Simulation summary

## hcp Ag (space group P63/mmc), Pd substituting for Ag, 1 in 36
MACE-MPA-0 (machine-learned potential) results
substitutional energy: -0.23 eV

## Pd5ZnSe (space group P4/mmm), sulfur dopant on a selenium site (S_Se), substituted fraction x = 1/4
HISS results
mean density of states in a window of roughly ±0.4 eV centred on E_F: 0.206 states/eV per atom

## Mg3ZnS2Se2 (space group Pm)
DFT-HSE06 results
volume per atom: 23.6 Å³ per atom

## (001)-oriented Y2OS2 surface (space group P2_1/c), 13.4 Å thick
HSE03 results
valence band maximum below the vacuum level: 6.56 eV

## (100)-oriented Ba2Sr2P2O surface (space group I4/mmm), 9.6 Å thick
DFT-r2SCAN results
E_vac − E_CBM: 1.33 eV

## Zr2PdNiCu2Ga2 (space group P-4m2), neutral vacancy on the copper sublattice (V_Cu) (8-fold site), 32 atoms per supercell
DFT-HSE06 results
mean density of states in a window of roughly ±0.4 eV centred on E_F: 0.331 states/eV per atom

## MgY2Zn2Cd2 (space group C2/m)
DFT-PBEsol results
formation energy per atom: -0.32 eV per atom

## Sr2YAgSe4 (space group P2/m), neutral Y vacancy, 32-atom cell
r2SCAN+rVV10 results
remark: doubtful: the moment doesn't fit the electron count, so bands are partly filled on this k-mesh
computed largest eigenvalue gap in the neighborhood of the Fermi level: 1.261 eV
computed HOMO-LUMO gap: 0.000 eV